According to r²SCAN on r²SCAN+rVV10 geometries, one Kr atom in amorphous-phase TiSi₂O₆ (remark: not checked against measurements; a learned potential made the glass; in some cells counted from a lower form of the glass) has a diffusion energy barrier ΔE_diff (top of the easiest pathway through the glass, with the lowest-energy site as zero), median value for 5 cells of 2.12 eV.